rev-vdW-DF2 gives the band of the O-H stretch of OH bonded to Al (one mode per cell) at the reacting site after the step O-H* + MoO2Cl2 → O-MoO2Cl* + HCl on AlN(10-10) fully covered with Al–OH and N–H groups (one adsorbate per top-layer Al or N) (lateral cell size 0.9 nm²) (remark: the product may have lower forms) an average interatomic distance in the bonds that stretch of 0.971 Å.